r²SCAN ΔSCF on r²SCAN+rVV10 geometries run on gaseous zirconium tetrachloride (ZrCl4), Zr atom (bonded to 4 Cl), isolated molecule (remark: its lab check passed, but lacked some of these elements; its calibration, in a metal, may not carry over; less sure for a transition metal in a compound) finished: Zr 3d5/2 ionization potential (IP, relative to vacuum, aligned to one experimental line) = 189.35 eV
TASK on r²SCAN+rVV10 geometries run on 2H-WSe2 (P63/mmc) with Ta on 2% of the W sites (3.2×10²⁰ cm⁻³), bulk layered crystal, periodic array of neutral dopants, at the undoped r2SCAN+rVV10 lattice, no spin-orbit coupling (remark: the same calculation in HSE06 missed its lab check) finished: m_opt (pristine host, rigid-band model, equal hole density) = 0.819 m₀, unscreened plasma energy of the undoped host in the rigid-band approximation at the same hole concentration = 0.737 eV
PBEsol + Boltzmann transport with a constant relaxation time run on LaPtIn (P-62m), r2SCAN structure (remark: the same calculation in r2SCAN missed its lab check on Hall coefficients for a constant mean free path) finished: weak-field ordinary Hall coefficient at 295 K with the magnetic field along the a axis = 1.60 ×10⁻¹⁰ m³/C, normal Hall coefficient at 295 K in a weak magnetic field parallel to c (negative for n-type conduction) = 10.0 ×10⁻¹⁰ m³/C, direction-averaged ordinary low-field Hall coefficient RH at 295 K (negative for electrons) = 4.41 ×10⁻¹⁰ m³/C
DFT-r2SCAN run on MoC (P-6m2), Cu on Mo's site, rich limits set by the pure elements or spontaneous vacancies, ignoring other compounds (remark: not checked against measurements) finished: Cu impurity formation energy in the Mo-rich limit, referenced to bulk Cu = 4.16 eV, Cu impurity formation energy in the C-rich limit, referenced to bulk Cu = 3.73 eV
HISS run on GaN (gallium mononitride), germanium-hydrogen pair (Ge_Ga–H_i), net spin 1 μB at charge +1 and 0 μB at charge 0, in a metastable form at charge 0 (remark: one charge is never the lowest (negative U); the pair isn't bound at some charges) finished: configuration coordinate displacement ΔQ for the +1/0 transition = 2.21 amu^½ Å, maximum atomic displacement between charge states +1 and 0 = 0.21 angstrom
harmonic transition-state theory on optB88-vdW//rev-vdW-DF2 run on dissociation of adsorbed CCHCHCHCC into adsorbed CCCHCHCC and H on Mo(111) (remark: the same calculation in rev-vdW-DF2 missed its lab check on barriers) finished: decadic logarithm of the forward rate coefficient in s⁻¹ at 200 °C = 7.1, decadic logarithm of the forward rate coefficient in s⁻¹ at 300 °C = 8.2, decadic logarithm of the forward rate coefficient in s⁻¹ at 400 °C = 9.0, log10(k_rev/s⁻¹) at 300 °C, per site at unit coverages = 2.7
HSE06 on r²SCAN+rVV10 geometries run on Al-doped t-HfO2 (P42/nmc) with 6.25% cation substitution, 1.56% charge-compensating and 1.56% uncompensated O vacancies per O site, stress-free, one quasi-random Hf30Al2O62 cell (remark: not checked against measurements; the tetragonal cell is distorted, and is tetragonal only on average) finished: offset of the highest occupied level from that of the polar Pca2_1 phase, aligned at the anions = 0.25 eV, ΔEC relative to the polar Pca21 phase (aligned at the anions) = 0.39 eV
r²SCAN-D4//ωB97X-D3(BJ) run on gas-phase dissociative electron attachment e⁻ + GeH2(NHMe2) → GeH2⁻ + HNMe2 (remark: not checked against measurements) finished: 0 K thermochemical limit for the reaction = 0.02 eV
ωB97M-V/SMD//B3LYP-D4 run on the third transition state in the aqueous cleavage of the Si-N bond of Si(OH)2F-NHSiH3 (a cluster model of silicon nitride) by HF, 3 further explicit waters, etchant at 1 mol/L, associative path; at this point: Si-N breaks finished: Wiberg index of the scissile Si–N bond to the leaving group = 0.23, IAO net charge q(Si) of the central atom = 1.98 e, IAO charge on the leaving N = -0.97 e
DFT-HSE06 run on α-Al2O3 (R-3c), Si migration by the interstitial mechanism, path: the lowest for long-range travel within one plane, charge 0 (remark: not checked against measurements) finished: lowest principal value of the elastic dipole difference, saddle point minus orientation-averaged ground state (positive = expansive) = -34.0 eV, intermediate principal value of the saddle-point elastic dipole tensor relative to the orientation-averaged ground state (positive = expansive) = 0.5 eV, max. principal value of the migration dipole tensor, transition state minus orientational average of the ground state (> 0 for expansion) = 14.6 eV
rev-vdW-DF2 run on dissociation of adsorbed SiH4 to adsorbed SiH3 and H on Ru(0001) with 2.5 preadsorbed acetylacetonate ligands per nm², 1.59 nm² cell, acac: acetylacetonate (remark: this method missed its lab check on clean surfaces' barriers) finished: Ea,rev (from separately adsorbed products) = 0.66 eV, TS energy vs. gas-phase reactant = -2.17 eV
rev-vdW-DF2 run on Co(CH3CH(CH3)NC(CH2)NCH(CH3)CH3)/CoSi2(111) (Si-terminated) finished: shortest Co-Si distance (adsorbate Co, surface Si) = 2.27 angstrom, shortest cobalt-cobalt bond from adsorbate to surface = 2.52 angstrom, shortest C-Si distance (adsorbate C, surface Si) = 1.94 angstrom, shortest C-Co distance (adsorbate C, surface Co) = 2.05 angstrom, shortest N-Si distance (adsorbate N, surface Si) = 1.81 angstrom, length of the Co–C bond in the adsorbed state = 2.30 angstrom
PBE0-D3(BJ)//ωB97X-D3(BJ) run on HfCl4(NH3)(g) dissociating to HfCl4(g) and NH3(g) (remark: not checked against measurements) finished: 0 K bond dissociation energy = 0.95 eV
rev-vdW-DF2//r²SCAN+rVV10 run on atomic N adsorbed on aminated monoclinic HfO2(001), with 3.8 bridging NH2 and 3.8 bridging OH per nm², coverage 0.95 per nm², reacted: N2H2 (with NH2 from the surface, on Hf) (remark: not checked against measurements; the surface is metastable, as it has a lower form; other products may be lower) finished: E_ads for reactive adsorption from the gas phase (negative if exothermic) = -3.16 eV
r²SCAN+rVV10 run on P21/c ZrO2 with 6.25% of the cations replaced by Ga, charge-balanced by O vacancies at 1.56% site concentration, clamped to the polar phase's (001) plane at -2% biaxial strain, in its own lowest orientation, one quasi-random Zr30Ga2O63 cell (remark: not checked against measurements) finished: εr^S (static, mean) = 19.0, clamped out-of-plane static dielectric constant with the long axis normal to the film and the 2-fold axis in-plane = 16.4, one third of the trace of the optical dielectric tensor = 4.85, smallest principal component of the clamped static dielectric tensor = 16.0, median principal value of the static relative permittivity tensor, constant strain = 20.0, highest principal static k value at fixed strain = 21.0
optB88-vdW//rev-vdW-DF2 run on Al(CH3)3 adsorbed on Al-terminated θ-CuAl2(001) precovered with 15.7 Al per nm², 1.46 nm² cell (remark: the same calculation in rev-vdW-DF2 missed its lab check on clean surfaces; the surface itself rearranges; an adsorbed state may be short-lived) finished: binding energy to the surface (negative if bound) = -0.95 eV, adsorption energy penalty vs. the clean surface (positive = weaker binding) = 0.08 eV